DFT results

1. SnGe13 in P1, neutral Sn interstitial, 28-atom cell: r2SCAN largest shift of a host atom 3.350 Å
2. Ga4BAs3Sb2 in R3m, neutral H interstitial, 40-atom cell: r2SCAN largest shift of a host atom 0.640 Å
3. FrPbCO3F in P-6m2, neutral F interstitial, 28-atom cell: r2SCAN largest shift of a host atom 0.413 Å
4. KNaTiF6 in P312, neutral Xe interstitial, 27-atom cell: r2SCAN largest shift of a host atom 0.727 Å
5. Ba3SrMg8 in R3m, neutral native Mg interstitial (Mg_i), simulation box of 48 atoms: PBEsol largest shift of a host atom 0.681 Å
6. Fe4CoNi3B4 in Amm2, neutral H at an interstitial site (H_i), simulation box of 36 atoms: r2SCAN largest shift of a host atom 0.066 Å
7. Y3PO3 in P-1, neutral native O interstitial (O_i), simulation box of 28 atoms: r2SCAN largest shift of a host atom 0.694 Å
8. SnZrGe2O7 in C2, neutral O monovacancy (V_O) (site 2 of 4), simulation box of 33 atoms: HSE06 largest shift of a host atom 0.370 Å
9. KYGeS4 in P2_1, neutral S monovacancy (V_S) (site 1 of 4), simulation box of 28 atoms: r2SCAN largest shift of a host atom 0.544 Å
10. CsMg2Zn2As3 in P-4m2, neutral native Cs interstitial (Cs_i), simulation box of 32 atoms: r2SCAN largest shift of a host atom 0.393 Å
11. Y2Pt3PdGa2 in P3m1, neutral Ga interstitial, 32-atom cell: r2SCAN largest shift of a host atom 0.591 Å
12. AsOF in P2_1, neutral H at an interstitial site (H_i), simulation box of 36 atoms: rVV10 largest shift of a host atom 0.961 Å